Computed values

DFT-r2SCAN run on Zn3N2 (space group C2/m) finished: mean radius of the first coordination shell around the zinc site = 2.182 Å